formula & system & theory & remark & segregation energy from a substitutional site in bulk Mo (negative if bound) (most stable site) [eV] \\
\hline
Re impurity in the Σ5 (001) twist GB of bcc Mo & 1 solute atom per 0.99 nm² & r2SCAN & this method missed its lab check & -0.41 \\